When tetragonal InSn2I5 [I4/mcm] is calculated with r2SCAN+rVV10, the magnetic moment is 0.0 μ_B/atom.
We ran linear response in PBEsol on rock-salt YBi [Fm-3m] and found that its electron-phonon coupling parameter λel-ph is 0.12.